Simulation summary

r²SCAN gives triclinic Al2Cr4S7 (space group P1, #1) a volumetric mass density of 3.30 g cm⁻³, a ΔE vs. competing phases of 53 meV atom⁻¹, a cohesion energy of 4.21 eV atom⁻¹ and a density of states at the Fermi energy of 0.05 per eV per atom.